Computed values

formula & system & functional & remark & result \\
\hline
single In atom adsorbed at the B step edge (triangular microfacet) of Al(111) & - & transition-state theory on r2SCAN+rVV10 & this method missed its lab check on barriers & downhill hop rate across the step edge, per path, 25 °C 2e+09 s⁻¹; downhill hop rate across the step edge, per path, 100 °C 6.2e+09 s⁻¹; downhill hop rate across the step edge, per path, 250 °C 2.3e+10 s⁻¹ \\
clean TiN(100) & C atom (bonded to 3 H and N; one of 4 alike) of intact adsorbed Hf(NEtMe)4, adsorption density 0.56 nm⁻² & r2SCAN on r2SCAN+rVV10 geometries & - & ground-state QTAIM charge of C 0.26 e; peak-to-peak variation of the initial-state carbon 1s shift among like atoms 0.60 eV \\
non-crystalline Ga-Zn oxide of metal composition Ga:Zn = 1:5 & O atom (bonded to 1 Ga and 3 Zn; 3.71 Å from the defect) at an O vacancy with one H 2.3 Å away (charge -1; as H on metal; the missing O was bonded to 1 Ga and 3 Zn; the metals nearest to the vacant site are Zn at 1.3 Å, Ga at 1.5 Å, Zn at 2.0 Å, Zn at 2.4 Å and Zn at 3.5 Å) & r2SCAN & not checked against measurements; a learned potential made the glass; metals trap two of the electrons, and in HSE06 such forms are almost never as stable as charge +1; without the cell's charged background, about 0.2 eV higher per unit of positive charge; with the core hole its sign may differ & O 1s binding energy shift without final-state effects, relative to the O average in the defect-free film 0.10 eV; O 1s BE shift (initial state only, same atom, defective minus pristine) 0.05 eV \\
non-polar Pbcn phase of HfO$_2$ with 3.12% of the cations replaced by Sr and 3.12% by W & 0 GPa, Hf$_{30}$SrWO$_{64}$ quasirandom supercell, single configuration & r2SCAN & not checked against measurements & shortest pseudocubic lattice parameter 4.921 Å; second-longest pseudocubic lattice parameter 5.228 Å; longest pseudocubic lattice parameter 5.739 Å \\
polar orthorhombic (Pca21) HfO2 with Y on 12.5% of the cation sites and compensating vacancies on 3.12% of the O sites & (001) film at 0% biaxial strain, one quasi-random Hf28Y4O62 cell, uniform polarization reversal through the tetragonal structure & r2SCAN & the same calculation in r2SCAN+rVV10 missed its lab check; the tetragonal structure is distorted; real films switch at far lower fields & ideal coercive field from the steepest point of the switching energy profile, forward 10.8 MV/cm; E$_c$,int from the path's maximum slope, backward direction 9.7 MV/cm \\
GaN (gallium mononitride) & substitutional In on the Ga site neighboring substitutional Mg on the Ga site ($\mathrm{In_{Ga}}$–$\mathrm{Mg_{Ga}}$), charge -1, atom: N with 2 Ga at 1.89 Å, 1 Mg at 2.02 Å and 1 In at 2.08 Å, 2.0 Å from the defect & PBEsol ΔSCF on r2SCAN geometries & such values missed their lab check & binding-energy shift of the N 1s photoemission peak from its position in the defect-free material -1.17 eV \\
amorphous Al2O3 with 7.2 F per nm² & etch step *AlF + *O + HF(g) + HF(g) → *AlF-F + *O-H + HF(g) (HF splitting its H-F bond over AlF and O, with a second HF as the proton's relay), at a site with one Al that starts bonded to F at 1.78, O at 1.80, O at 1.88, O at 1.88 and O at 1.88 Å, 1.11 nm² cell & rev-vdW-DF2//r2SCAN+rVV10 & not checked against measurements; a higher saddle may lie on the way; a lower path may exist; one patch of a glass that a learned potential made; one site of one small amorphous model; the surface is metastable, as it has a lower form & activation energy from the adsorbed state 0.52 eV; TS energy relative to isolated reactants -1.48 eV; reverse barrier from the adsorbed products 0.35 eV \\
third transition state of the Hf-O cleavage reaction in the aqueous etching of HfO$_2$ by H$_3$PO$_4$ (modeled with the Hf(OH)$_3$-OHf(OH)$_3$ cluster) & 4 further explicit waters, etchant at 1 mol/L, a path on which the metal first binds the new group; at this point: Hf-O breaks & B3LYP-D4/C-PCM & - & distance between the central Hf and the leaving O 2.978 Å; absolute value of the imaginary frequency 72 1/cm \\
gaseous Te2 & name: ditellurium & binary-encounter-Bethe (BEB) theory on G0W0 levels//ωB97X-D3(BJ) & not checked against measurements & electron-impact ionization rate constant (Maxwellian EEDF, T$_e$ = 2 eV) 1.2e-15 m³/s; electron-impact ionization rate constant (Maxwellian EEDF, T$_e$ = 3 eV) 7.2e-15 m³/s; electron-impact ionization rate constant (Maxwellian EEDF, T$_e$ = 5 eV) 3.3e-14 m³/s; electron-impact ionization rate constant (Maxwellian EEDF, T$_e$ = 10 eV) 1.2e-13 m³/s \\
non-crystalline In-Ga oxide of metal composition In:Ga = 1:5 & Ga atom (bonded to 5 O; to 4 O without the defect; 3.56 Å from the defect) at interstitial H (charge -1; as H on metal; nearest metals Ga at 1.5 Å, In at 2.2 Å, Ga at 2.7 Å, Ga at 3.1 Å and Ga at 3.2 Å) & HSE06 on r2SCAN geometries & such values missed their lab check; a learned potential made the glass; usually not the lowest form at this charge & C_Q(⁷¹Ga) 11.7 MHz \\
amorphous InGaZnO_x (In/Ga/Zn molar ratio 1/2/1) & In atom (with a share of the trapped electrons; neighbours O at 2.12, 2.15, 2.18 and 2.44 Å; nearest metal In at 2.84 Å; 4.49 Å from the defect) at interstitial H (charge -1; as a hydroxyl; nearest metals Ga at 2.3 Å, Ga at 2.3 Å, Zn at 2.8 Å, Zn at 3.0 Å and In at 3.0 Å) & HSE06 ΔSCF on r2SCAN geometries & not checked against measurements; a learned potential made the glass; metals trap two of the electrons, and in HSE06 such forms are almost never as stable as charge +1; includes a lasting rearrangement of the glass; without the cell's charged background, about 0.2 eV higher per unit of positive charge & In 3d core-level binding energy shift relative to the In average in the defect-free film -0.34 eV \\
α-cristobalite SiO$_2$(101) slab bearing 4.9 single silanols (≡Si-OH) per square nanometer of surface & band of the bend of CH bonded to two C and Ru (mixed with the C-C stretch of CH bonded to two C and Ru; the highest in wavenumber of 3 such; 2 modes per cell) at the reacting site before the step O-Ru(EtCp)* + N2H4 → O-Ru(NHNH2)* + EtCpH (earlier: Ru(EtCp)(dmpd) binds at O-H and loses dmpd as Hdmpd; dmpd = 2,4-dimethylpentadienyl), simulation cell of 1.6 nm² & PBEsol & not checked against measurements; another conformer than in r2SCAN+rVV10 & surface-normal component of the infrared intensity per cell 1.1 km/mol \\